DFT results

Compound, Space group, System, Method, Remark, Density of states within about 0.2 eV of the Fermi level [states/eV per atom], "Mean in-plane stress, positive in tension [GPa]"
Al5 Cu1 W2, P4/mmm, biaxially strained by +0.8% in the (110) plane, DFT (PBE), doubtful, 0.126, 3.069